Simulation summary

BeOsSi in I4mm, no. 107, (100) facet, d_slab = 8.9 Å by DFT (r2SCAN) → surface formation energy 3.05 J m⁻²
HfRuFeGa in F-43m, no. 216 by hybrid DFT (HSE06) → calculated E_gap 0.00 eV
ScNi5 in Cmmm, no. 65 by DFT (PBEsol) → magnetic moment per atom 0.20 μB/atom
Si5C3 in P3m1, no. 156, (11-20) facet, d_slab = 4.8 Å by hybrid DFT (HSE06) (remark: doubtful) → calculated min. direct gap 0.324 eV
In3GaAl2As6 in Pm, no. 6, Ge_Al (site 2 of 2), substituted fraction x = 1/4 by hybrid DFT (HSE06) (remark: doubtful: it includes the strain energy of another functional's geometry) → energy of substitution 1.97 eV
InGa2Sb3 in C2221, (010) surface, 9.4 Å film by DFT (PBEsol) (remark: doubtful: the cells may differ in a second way, such as a distortion that only some of them made, so their differences needn't come from the stated change) → WF 4.20 eV
Mg4ZnSTe3Se in P1, no. 1 by SevenNet-l3i5 (machine-learned potential) → Hill shear modulus 15.80 GPa, modulus of elasticity (Hill average) 41.64 GPa, ω_max(Γ) of the simulation cell 293.6 1/cm, ΔH_mix relative to Mg4ZnSSe4 (P1) and Mg4ZnSTe4 (P1) 11.23 meV per atom, Hill-averaged Poisson ratio 0.318, longitudinal sound speed in the polycrystalline material 4.008 km s⁻¹
Ti2RhC in R-3m, no. 166, (11-20) facet, d_slab = 5.9 Å by HSE12 → N(E) within ~0.2 eV of EF 0.279 states/eV per atom
TaTiSi3C5 in Cm, no. 8 by DFT (PBEsol) → E_f -0.03 eV per atom
NiCu in P63/mmc, no. 194, (10-10) facet, d_slab = 6.4 Å by PET-OMat-S (machine-learned potential) → surface formation energy 1.86 J m⁻²
Ca3Cu2Zn2P4 in P-3m1, no. 164, Zn_Ca[0] (next to 6 Cu and 6 P), 33-atom supercell, referenced to the pure elements by DFT (PBEsol) → formation energy 3.34 eV
NaCl in Immm, no. 71, Te_Cl, +0.75% biaxial strain in the (110) plane, 1/16 doping by revTPSS → total spin magnetic moment of the cell 1 μB, largest local magnetic moment (spin contribution) 0.437 μB
Cs2NaScH6 in Fm-3m, (110) surface, 9.4 Å film by hybrid DFT (HSE06) → surface formation energy 0.29 J m⁻²
Mg6Bi2N in Fm-3m, no. 225, (111) facet, d_slab = 10.4 Å by DFT (r2SCAN) → ionization energy 3.48 eV
La2Pt4AlSi3 in C222, no. 21, In_Si (4-fold site), substituted fraction x = 1/9 by DFT (r2SCAN) → lattice constant a 6.086 Å, cell parameter along the b axis 6.123 Å, c-axis length 10.14 Å, average distance from the dopant site to its 4 nearest neighbors 2.707 Å, ΔV/V (per-atom volumes) 1.915 %
Y3ScO6 in R-3, no. 148, K_Sc (site 1 of 2), substituted fraction x = 1/4 by DFT (r2SCAN) → energy of substitution 11.65 eV